Computed values

## B2 ScAg (space group Pm-3m), (110) surface, 12.2 Å film
DFT (LDA) results
remark: doubtful: it includes the strain energy of another functional's geometry
surface energy: 1.3 J/m2